MnPd14Pt in Amm2 by r²SCAN → Js 0.49 T, spin polarization at EF -67 %